Calculated properties

one Sb atom on a free-standing 1H-WSe₂ sheet with an isolated W vacancy by RPBE on r²SCAN+rVV10 geometries (remark: not checked against measurements; assumes that the spin changes freely; leaving the opening costs more) => energy barrier for passing through the monolayer from its lowest-energy site 2.39 eV
fluorinated hexagonal wurtzite (P6_3mc) ZnO(101̄0) with 11.9 F/nm², reaction Zn* + F* + Hacnac(g) → Zn(acnac)* + HF(g) (acnac = 4-iminopent-2-en-2-olate) at a top Zn atom (originally bonded to 4 F and 1 O), 1.34 nm² cell by RPBE//r²SCAN+rVV10 (remark: not checked against measurements; the surface is metastable, as it has a lower form) => energy change on ligand uptake 0.94 eV
tetragonal (P42/nmc) Hf0.5Zr0.5O2 with Y on 6.25% of the cation sites and Ta on 6.25% of the cation sites, clamped to the polar phase's (001) plane at 0% biaxial strain, in its own lowest orientation, one quasi-random Hf14Zr14Y2Ta2O64 cell by HSE06 on r²SCAN+rVV10 geometries (remark: not checked against measurements) => calculated VBM–CBM gap (counting any defect levels) 5.56 eV
amorphous InGaZnO4 of low density (5.24 g/cm³), H atom (neighbours Ga at 1.63 Å (which has 3 O), Zn at 1.81 Å (3 O); nearest O at 2.84 and 2.85 Å) at an O vacancy holding two H (charge +2; as one H on metal and a hydroxyl; the missing O was bonded to 1 In, 1 Ga and 1 Zn; nearest metals Ga at 1.6 Å, Zn at 2.0 Å, Zn at 3.0 Å, In at 3.0 Å and In at 3.6 Å) by r²SCAN (remark: such values missed their lab check, which had only other elements; a learned potential made the glass) => ²H quadrupole coupling constant C_Q 0.073 MHz, η (EFG) 0.20
gaseous AlCl3(thf), name: trichloro(tetrahydrofuran)aluminium by ωB97M-V//ωB97X-D3(BJ) (remark: not checked against measurements; the ion is at best metastable; a dipole-bound anion wouldn't show in this basis) => EA_ad (anion is a loosely bound fragment complex) -0.04 eV
hydrogenated amorphous silicon carbonitride (a-SiCN:H, 39 at.% H, Si₃₆N₂₂C₂₈H₅₄ cell), reaction Si-C + H2S → Si-SH + H-C of one molecule with one Si-C bond, at one 1.89 Å bond picked for a low transition state and for a low product, with the attacked Si bonded to 1 H, 1 N and 2 C, and the leaving C to 1 H and 3 Si at angles of 90°, 110° and 146° to the bond, in the product by r²SCAN+rVV10 (remark: the glass is a bond-switching model) => net Bader charge of the silicon atom under attack 2.80 e, Bader charge on the leaving C atom -1.42 e, atoms-in-molecules (AIM) net charge of the molecule's sulfur -0.66 e, net Bader charge on the transferring H 0.01 e
SiHF adsorbed on Mo(321) by rev-vdW-DF2 => Bader net charge Q_ads -0.56 e, work function change upon adsorption at one adsorbate per 1.11 nm² 0.35 eV, highest-frequency harmonic mode of the adsorbate 1481 cm⁻¹
zinc-blende AlP in F-43m, interstitial H by HSE => maximum stable charge state, q_max 1 e, lower limit of the stable charge states -1 e
tetragonal HfAl₃ in I4/mmm, no. 139, point defect V_Hf, D022 structure by r²SCAN (remark: this method missed its lab check on diffusion in compounds) => E_f,eff (300 °C, stoichiometric composition) 2.19 eV
cubic ruthenium aluminide in Pm3̄m, no. 221, (5 1̄ 1) facet, unreconstructed, vicinal to Al-ended (100), lowest-energy edge termination in PBEsol at midway chemical potentials, whose least coordinated atom is Al with 6 neighbours, stoichiometric by LDA on rescaled PBEsol geometries (remark: not checked against measurements) => vacuum work function 3.92 eV
Si(100)-(2×1), with one Cl on each dimer atom, etch step (*Si)2(*SiCl)GeCl + Cl(g) → Ge-Cl-Si, with the radical bridging the two atoms whose bond has parted (Cl• breaking the Ge-Si dimer bond, from the Ge side; Ge in place of the reacting Si atom), 1.18 nm² cell by r²SCAN+rVV10 (remark: without the halogen atom's spin-orbit coupling) => ΔZPE of adsorption before reaction 0.01 eV
amorphous mixed oxide of indium, gallium and zinc in the atomic proportions 4:1:1, O atom (bonded to 3 In; 3.09 Å from the defect) at interstitial H (charge -1; as a hydroxyl; nearest metals Ga at 2.5 Å, Zn at 2.7 Å, In at 2.7 Å, Zn at 3.1 Å and In at 3.2 Å) by LAK on r²SCAN geometries (remark: such values missed their lab check; a learned potential made the glass; it may ionize in a larger cell; metals trap two of the electrons, and in HSE06 such forms are almost never as stable as charge +1) => ¹⁷O quadrupole coupling constant (C_Q) 5.33 MHz
a regular O atom near the interface of amorphous Al2O3 on ZnO(11-20), 0.8 Å into the amorphous Al2O3 from interface 2, total charge +1, reaction: O-H → H on another O, sought towards the channel's middle by HSE06 + transition-state theory with a kT/h prefactor (remark: one path at one site in one model; the products have a lower arrangement; not checked against measurements) => log10 of the ZPE-corrected reverse rate constant in s⁻¹ at 125 °C 2.6, log10 of the ZPE-corrected reverse rate constant in s⁻¹ at 400 °C 7.0
gaseous SnMe3(OPh)⁺, doublet, cation of: trimethyl(phenoxo)tin by ωB97X-D3(BJ) => ZPE correction 5.547 eV
amorphous mixed oxide of indium, gallium and zinc in the atomic proportions 2:1:2, O atom (neighbours Ga at 1.91 Å (which has 4 O), Zn at 2.00 Å (4 O), Zn at 2.08 Å (4 O), In at 2.31 Å (5 O); 2.37 Å from the defect) at interstitial H (charge 0; as H on metal; nearest metals Zn at 1.7 Å, Zn at 2.0 Å, In at 3.1 Å, Ga at 3.1 Å and Zn at 3.3 Å) by LAK on r²SCAN geometries (remark: a learned potential made the glass; the structure isn't a minimum in HSE06; this form is never the stable one in HSE06) => integrated s spin density within the atom's PAW sphere 0.006 electrons, l = 1 projected spin population in the atom's PAW augmentation sphere 0.143 electrons
amorphous Ga₂O₃, O atom (bonded to 3 Ga; 2.89 Å from the defect) at an O vacancy holding one H (charge +1; as H on metal; the missing O was bonded to 3 Ga; nearest metals Ga at 1.7 Å, Ga at 2.5 Å, Ga at 2.6 Å, Ga at 3.6 Å and Ga at 3.6 Å) by LAK on r²SCAN geometries (remark: such values missed their lab check; a learned potential made the glass; includes a lasting rearrangement of the glass) => ¹⁷O quadrupole coupling constant (C_Q) 5.70 MHz
TiC in Fm-3m, Co migration by the interstitial mechanism by r²SCAN => Bader charge of Co in the lowest-energy configuration 0.26 e, magnetic moment of Co in the lowest-energy state 1.20 μ_B, relaxation volume Ω_rel of the lowest-energy state 17.1 Å³, minimum Co-C distance in the ground state 1.91 Å, minimum Co-Ti distance in the ground state 2.18 Å
a free-standing (001) film of 4 cation layers cut from tetragonal (P42/nmc) HfO2, indexed on a 3.6 × 3.6 × 5.2 Å cell, with 2 × (O replaced by 2 F) on each face per 25 Å² cell by r²SCAN+rVV10 (remark: not checked against measurements; the film left that phase as it relaxed, and what it became depends on the search) => effective coordination number (ECN) in cation layer 1 from the surface, top and bottom averaged 7.65, effective coordination number (ECN) in cation layer 2 from the surface, top and bottom averaged 6.9
bare Cu(111) versus amorphous TiO2 with 4.1 OH per nm², initial uptake of bis(cyclopentadienyl)dimethylhafnium with no inhibitor, precursor at 10 Pa by transition-state theory on optB88-vdW//r²SCAN+rVV10 (no better than guessing on published processes) (remark: r2SCAN+rVV10 missed its lab check on sticking probabilities; first steps on ideal surfaces, not a film's selectivity; one patch of a glass that a learned potential made; the limits are for a further step that takes 1 s or no time; this approach missed its lab check on selectivity; uptake on Cu(111) may be too high) => log10 uptake-rate ratio, Cu(111) over TiO₂, at 150 °C (lower bound) -11.8, log10 uptake-rate ratio, Cu(111) over TiO₂, at 250 °C (lower bound) -10.9, log10 uptake-rate ratio, Cu(111) over TiO₂, at 350 °C (lower bound) -10.1, maximum log10 ratio of uptake rates, Cu(111) over TiO₂, at 150 °C (upper bound) -6.1, maximum log10 ratio of uptake rates, Cu(111) over TiO₂, at 250 °C (upper bound) -6.1, maximum log10 ratio of uptake rates, Cu(111) over TiO₂, at 350 °C (upper bound) -6.0
SiHOC(CF3)(CHC(CF3)(O)) adsorbed on Ru(0001) by r²SCAN+rVV10//rev-vdW-DF2 (remark: the same calculation in rev-vdW-DF2 missed its lab check) => formation energy relative to H₂O(g), CH₄(g), SiH₄(g), HF(g) and H₂(g) 6.28 eV
bcc Mo(110)/melt-quenched MoO₃/bcc Mo(110) junction with a MoO₃ thickness of about 4 Å, the lowest in energy of 3 small samples, listed from the bottom up, close-packed rows parallel by r²SCAN (remark: a learned potential made the glass; the film has reacted with the leads) => areal Bader charge density of the bottom Mo 7.8 e/nm², areal Bader charge density of the MoO₃ -15.5 e/nm², Bader charge per area on the upper Mo (positive = electron loss) 7.8 e/nm²
γ-TiCu in P4/nmm by PBEsol + Boltzmann transport (remark: the same calculation in r2SCAN missed its lab check) => λ_a at 295 K, electron mean free path from (ρλ)_a/ρ_ph,a 6.33 nm, electron mean free path λ along c at 295 K, from the ρλ product and the phonon-limited resistivity 7.03 nm, λ_e along a (current-weighted, T = 295 K) 6.65 nm, λ_e along c (current-weighted, T = 295 K) 7.12 nm
polar orthorhombic (Pca21) Hf0.5Zr0.5O2 with Ta on 3.12% of the cation sites and N on 1.56% of the anion sites, stress-free, one quasi-random Zr16Hf15TaO63N cell by HSE (remark: not checked against measurements) => Hill-averaged bulk modulus 214 GPa, shear modulus (Voigt–Reuss–Hill average) 114 GPa
inward hopping of H at the Si termination of NiSi₂(111), the most weakly bound atom of an adsorbed layer of 9.8 H atoms/nm² (5 per cell), with the others left on the surface, from its most stable site up to 2.58 Å deep to that 2.58 to 5.16 Å deep, no tunneling by BEEF-vdW + harmonic transition-state theory on rescaled rev-vdW-DF2 geometries and vibrations (remark: not checked against measurements) => log10 k (k in s⁻¹) at 200 °C 8.1, log10 k (k in s⁻¹) at 300 °C 9.0, log10 k (k in s⁻¹) at 400 °C 9.6
alpha-quartz germania, V_O–V_O, charge -1, spin 1/2, about C2 symmetry, nucleus: O with 2 Ge at 1.73 to 1.75 Å, 6.28 Å from the atom with the most spin, mean of 2 alike by HSE => ¹⁷O principal hyperfine coupling constant (smallest in magnitude) -4.07 MHz, oxygen-17 hyperfine interaction tensor eigenvalue with the middle absolute value -4.14 MHz, ¹⁷O A-tensor eigenvalue of largest magnitude -5.53 MHz, core spin-polarisation contribution to A_iso(¹⁷O) 0.28 MHz
the gas-phase dissociative electron attachment e⁻ + hmds → (CH3)2SiNSi(CH3)3⁻ + CH3, parent molecule: bis(trimethylsilyl)aminyl radical by B2GP-PLYP-D3(BJ)//ωB97X-D3(BJ) (remark: not checked against measurements) => thermochemical onset at 0 K 1.00 eV
tetragonal tantalum arsenide in I4₁md, no. 109, isolated [100] wire in vacuum, 1.64 nm in diameter,, 42 atoms per repeat, as Ta21As21 by RPBE on rescaled r²SCAN geometries (remark: partly reconstructed from the ideal cut; functionals differ widely on its moments; its moments gain little, and may vanish with more k-points) => maximum atomic magnetic moment 0.11 μ_B, min. on-site moment μ_min (negative if antiparallel to μ_max) -0.02 μ_B, net magnetic moment per 42-atom cell (sum of atomic moments) 0.24 μ_B
amorphous SiO₂ film surface with an areal OH density of 4.1/nm², MoO2Br2 adsorbed on a full inhibitor layer of bis(dimethylamino)dimethylsilane (bound by SiMe2(NMe2)2 + H* → SiC4H12N* + C2H7N; 2.1 per nm²), 1.45 nm² cell by rev-vdW-DF2//r²SCAN+rVV10 (remark: not checked against measurements; one patch of a glass that a learned potential made; the slab has a lower form) => adsorption energy for molecular (undissociated) adsorption, negative if favourable -0.70 eV
Heusler AlNbRu₂ by PBEsol + Boltzmann transport with electron-phonon scattering (remark: the same calculation in r2SCAN missed its lab check; it has a gap, or nearly one, in some functional, so may be no metal) => resistivity due to electron-phonon scattering at 295 K 27.2 μΩ-cm, EMFP at 295 K (ρλ product / phonon-limited resistivity) 31.8 nm
aqueous conversion of [Ti(C6H4NO2)(OH)3(H2O)] (distorted octahedral, singlet, ligand bound by 1 carboxyl O and 1 ring N) to [Ti(C6H4NO2)(OH)3] (trigonal bipyramidal, singlet, ligand bound by 1 carboxyl O and 1 ring N), balanced by liquid water; ligand, in any protonation state: picolinate by PBE0-D3(BJ)/SMD//B3LYP-D4 with no outer waters (remark: not checked against measurements) => standard ΔG at 25 °C 1.0 kJ mol⁻¹
gas-phase reaction Ru(CO)4 → Ru(CO)3 + CO by ωB97M-V//PBE0-D3(BJ) (remark: this method missed its lab check) => bond strength as the dissociation enthalpy at T = 298 K 156.2 kJ mol⁻¹, reaction Gibbs energy, Δ_rG, at T = 298 K and p = 1 bar 110 kJ mol⁻¹, reaction Gibbs energy, Δ_rG, at T = 500 K and p = 1 bar 77 kJ mol⁻¹, reaction Gibbs energy, Δ_rG, at T = 700 K and p = 1 bar 45 kJ mol⁻¹
free pair of neutral sulfur and indium atoms, lowest electronic state found, head-on collision, by centre-of-mass energy by scalar-relativistic Hartree-Fock (remark: not checked against measurements) => minimum internuclear distance at a collision energy of 1000 eV 0.568 Å, minimum internuclear distance at a collision energy of 3000 eV 0.3846 Å